We ran DFT (r2SCAN) on the (210) surface of La3SiN [Pm-3m] and found that its electron work function is 2.4 eV.
We ran DFT (r2SCAN) on the (001) face of Ti5Al7 [C2/m, no. 12] and found that its electron work function is 4.5 eV.
We ran DFT (r2SCAN) on the (001) surface of HfSiSe [P4/nmm] and found that its electron work function is 4.8 eV.
When the (110) face of Ru2NbAl [Fm-3m, no. 225] is calculated with DFT (r2SCAN), the electron work function is 4.5 eV.